{"compound": "a-InZnO (In:Zn = 2:1)", "system": "In atom (with a share of the trapped electrons; neighbours O at 2.13, 2.18 and 2.23 Å; H at 2.41 Å; nearest metal Zn at 2.83 Å; 1.41 Å from the defect) at an O vacancy with one H 2.8 Å away (charge -1; as H on metal; the missing O was bonded to 3 In; the metals nearest to the vacant site are In at 1.4 Å, Zn at 2.0 Å, Zn at 2.4 Å, In at 2.5 Å and Zn at 3.2 Å)", "method": "LAK ΔSCF on r2SCAN geometries", "remark": "not checked against measurements; a learned potential made the glass; the structure isn't a minimum in HSE06; it may ionize in a larger cell; metals trap two of the electrons, and in HSE06 such forms are almost never as stable as charge +1; without the cell's charged background, about 0.2 eV higher per unit of positive charge", "core-level In 3d binding-energy shift (relative to its element's mean in the defect-free film) [eV]": -0.05}
{"compound": "zinc-blende InP", "system": "silicon-for-indium substitution paired with a phosphorus monovacancy, charge 0, atom: In with 3 P at 2.61 to 2.68 Å and 1 In at 3.04 Å, 2.0 Å from the defect", "method": "r2SCAN ΔSCF", "remark": "such values missed their lab check, which had only other elements; one k-point can split like atoms by about 0.3 eV", "core-level In 3d binding-energy shift (relative to the perfect crystal) [eV]": -0.18, "initial-state part of the In 3d shift (relative to the perfect crystal) [eV]": 0.02, "final-state (screening) part of the In 3d shift (relative to the perfect crystal) [eV]": -0.20}
{"compound": "amorphous In-Ga-Zn oxide (In:Ga:Zn = 2:1:2)", "system": "In atom (with a share of the trapped electrons; neighbours O at 2.06, 2.22, 2.22 and 2.25 Å; nearest metal In at 2.84 Å; 2.06 Å from the defect) at an O vacancy with one H 2.9 Å away (charge -1; as H on metal; the missing O was bonded to 2 Ga and 1 Zn; the metals nearest to the vacant site are In at 2.1 Å, In at 2.1 Å, Zn at 2.2 Å, Zn at 3.3 Å and Ga at 3.4 Å)", "method": "r2SCAN ΔSCF", "remark": "not checked against measurements; a learned potential made the glass; it may ionize in a larger cell; metals trap two of the electrons, and in HSE06 such forms are almost never as stable as charge +1; includes a lasting rearrangement of the glass; without the cell's charged background, about 0.2 eV higher per unit of positive charge", "core-level In 3d binding-energy shift (relative to its element's mean in the defect-free film) [eV]": -0.41}
{"compound": "amorphous In-Ga-Zn-O (In:Ga:Zn = 4:1:1)", "system": "In atom (with a share of the trapped electrons; neighbours O at 2.18, 2.19, 2.23 and 2.56 Å; nearest metal In at 2.95 Å; 1.73 Å from the defect) at an O vacancy with one H 3.5 Å away (charge -1; as H on metal; the missing O was bonded to 2 In and 1 Ga; the metals nearest to the vacant site are In at 1.7 Å, In at 1.8 Å, In at 2.1 Å, In at 3.0 Å and In at 3.6 Å)", "method": "HSE06 ΔSCF on r2SCAN geometries", "remark": "not checked against measurements; a learned potential made the glass; it may ionize in a larger cell; metals trap two of the electrons, and in HSE06 such forms are almost never as stable as charge +1; without the cell's charged background, about 0.2 eV higher per unit of positive charge", "core-level In 3d binding-energy shift (relative to its element's mean in the defect-free film) [eV]": -0.32}
{"compound": "amorphous In-Ga oxide (In:Ga = 3:1)", "system": "In atom (neighbours O at 2.09, 2.09, 2.16, 2.20, 2.33 and 2.43 Å; nearest metal Ga at 3.33 Å), defect-free, quenched sample 7", "method": "HSE06 ΔSCF on r2SCAN geometries", "remark": "not checked against measurements; a learned potential made the glass", "core-level In 3d binding-energy shift (relative to its element's mean in the defect-free film) [eV]": -0.11}
{"compound": "amorphous In-Ga oxide (In:Ga = 2:1)", "system": "In atom (with a share of the trapped electrons; neighbours O at 2.10, 2.13, 2.17 and 2.24 Å; nearest metal In at 2.99 Å; 2.02 Å from the defect) at an O vacancy (charge 0; the missing O was bonded to 3 In; nearest metals In at 1.7 Å, In at 2.0 Å, In at 2.2 Å, In at 3.2 Å and In at 3.3 Å)", "method": "LAK ΔSCF on r2SCAN geometries", "remark": "not checked against measurements; a learned potential made the glass", "core-level In 3d binding-energy shift (relative to its element's mean in the defect-free film) [eV]": 0.00}
{"compound": "wurtzite GaN", "space_group": "P63mc", "system": "In on Ga's site next to Li on Ga's site, charge -2, atom: In with 4 N at 2.06 to 2.14 Å, part of the defect", "method": "HSE06 ΔSCF on r2SCAN geometries", "remark": "such values missed their lab check, which had only other elements", "core-level In 3d binding-energy shift (relative to In on Ga's site at charge 0) [eV]": -0.95}
{"compound": "amorphous In-Ga-Zn oxide (In:Ga:Zn = 1:2:1)", "system": "In atom (with a share of the trapped electrons; neighbours O at 2.06, 2.14, 2.26 and 2.35 Å; nearest metal Ga at 2.60 Å; 3.8 Å from the defect) at interstitial H (charge -1; as a hydroxyl; nearest metals Zn at 2.3 Å, Zn at 2.4 Å, Zn at 2.6 Å, Ga at 2.8 Å and Ga at 3.5 Å)", "method": "r2SCAN ΔSCF", "remark": "not checked against measurements; a learned potential made the glass; metals trap two of the electrons, and in HSE06 such forms are almost never as stable as charge +1; includes a lasting rearrangement of the glass; without the cell's charged background, about 0.2 eV higher per unit of positive charge", "core-level In 3d binding-energy shift (relative to its element's mean in the defect-free film) [eV]": -0.24}
{"compound": "amorphous form of In₂O₃", "system": "In atom (with a share of the trapped electrons; neighbours O at 2.15, 2.23, 2.26, 2.29 and 2.33 Å; nearest metal In at 3.05 Å; 2.22 Å from the defect) at an O vacancy holding one H (charge -1; as H on metal; the missing O was bonded to 4 In; nearest metals In at 1.9 Å, In at 2.2 Å, In at 2.4 Å, In at 2.4 Å and In at 3.4 Å)", "method": "LAK ΔSCF on r2SCAN geometries", "remark": "not checked against measurements; a learned potential made the glass; it may ionize in a larger cell; metals trap two of the electrons, and in HSE06 such forms are almost never as stable as charge +1; includes a lasting rearrangement of the glass; without the cell's charged background, about 0.2 eV higher per unit of positive charge", "core-level In 3d binding-energy shift (relative to its element's mean in the defect-free film) [eV]": -0.73}